{"compound": "amorphous GaZnO_x (Ga/Zn = 1/2)", "system": "Zn atom (bonded to 4 O; 3.18 Å from the defect) at an O vacancy (charge 0; the missing O was bonded to 2 Ga and 1 Zn; nearest metals Zn at 1.5 Å, Ga at 1.9 Å, Ga at 2.4 Å, Zn at 3.2 Å and Zn at 3.4 Å)", "method": "LAK on r2SCAN geometries", "remark": "such values missed their lab check; a learned potential made the glass", "C_Q(⁶⁷Zn) [MHz]": 35.1}
{"compound": "amorphous Ga2O3", "system": "O atom (bonded to 3 Ga; 2.99 Å from the defect) at an O vacancy (charge +2; the missing O was bonded to 4 Ga; nearest metals Ga at 2.0 Å, Ga at 2.1 Å, Ga at 2.5 Å, Ga at 2.7 Å and Ga at 3.1 Å)", "method": "LAK on r2SCAN geometries", "remark": "such values missed their lab check; a learned potential made the glass", "oxygen-17 quadrupolar coupling C_Q [MHz]": 5.52}
{"compound": "diffusion of the pair of substitutional S and a vacancy on Si sites along the (131) twin boundary in C54 TiSi2", "system": "a, b, c in order of increasing length", "method": "RPBE", "remark": "not checked against measurements", "segregation energy relative to the same defect in bulk TiSi₂ (negative = favourable) [eV]": -1.33}
{"compound": "amorphous In-Ga oxide (In:Ga = 1:5)", "system": "In atom (bonded to 6 O; 3.53 Å from the defect) at an O vacancy (charge 0; the missing O was bonded to 3 Ga; nearest metals Ga at 1.4 Å, Ga at 1.8 Å, Ga at 2.2 Å, Ga at 3.4 Å and Ga at 3.4 Å)", "method": "r2SCAN", "remark": "such values missed their lab check, which had only other elements; a learned potential made the glass", "quadrupole coupling constant C_Q of ¹¹⁵In [MHz]": 238, "quadrupole asymmetry parameter η": 0.84}
{"compound": "amorphous In-Zn oxide (In:Zn = 5:1)", "system": "In atom (bonded to 5 O and 1 H; to 6 O without the defect; 2.13 Å from the defect) at an O vacancy with one H 3.4 Å away (charge -1; as H on metal; the missing O was bonded to 3 In and 1 Zn; the metals nearest to the vacant site are In at 1.7 Å, In at 2.0 Å, In at 2.4 Å, In at 2.5 Å and Zn at 3.7 Å)", "method": "LAK on r2SCAN geometries", "remark": "such values missed their lab check, which had only other elements; a learned potential made the glass; the structure isn't a minimum in HSE06; it may ionize in a larger cell; metals trap two of the electrons, and in HSE06 such forms are almost never as stable as charge +1", "quadrupole coupling constant C_Q of ¹¹⁵In [MHz]": 249}
{"compound": "AlN₂Ti", "space_group": "I4₁/amd", "system": "Bᵢ, in 1 bar B₂H₆ + 1 bar H₂, provided no compound precipitates", "method": "RPBE on rescaled r2SCAN geometries", "remark": "not checked against measurements", "log10 of the boron solubility (atoms per host atom) at 100 °C": -63.2, "log10 of the boron solubility (atoms per host atom) at 400 °C": -32.7, "log10 of the boron solubility (atoms per host atom) at 800 °C": -18.6}
{"compound": "clean GaSb(110)", "system": "etch step *SbH + HBr(g) → Br (on 1 Ga) + *SbH-H (HBr splitting its H-Br bond; once the site has reacted with 1 HBr), 1.58 nm² slab model", "method": "HSE06-D3(BJ)//r2SCAN+rVV10", "remark": "its k-points omit Γ, so the gap may be too wide", "calculated electronic band gap of the thin slab prior to the step, with surface states included [eV]": 1.66, "E_HOMO − E_vac of the slab before reaction [eV]": -5.46, "slab LUMO energy vs. vacuum before the reaction step [eV]": -3.80, "calculated energy gap E_g of the thin slab with its surface states at the transition state [eV]": 1.65, "calculated energy gap E_g of the thin slab with its surface states after reaction, before product desorption [eV]": 1.64}
{"compound": "α-Ga₂O₃ (R-3c) with 1.56 % of the Ga atoms substituted by Zr, i.e. 6.5×10²⁰ Zr per cm³", "system": "periodically repeated neutral dopants, lattice constants fixed at the undoped r2SCAN values, no SOC", "method": "TASK on r2SCAN geometries", "remark": "the same calculation in HSE06 missed its lab check", "c-axis optical effective mass of the undoped host at the same electron density in the rigid-band approximation [m_e]": 0.401, "basal-plane (⊥ c) electron conductivity mass of the pristine host under equivalent rigid-band n-type doping [m_e]": 0.382}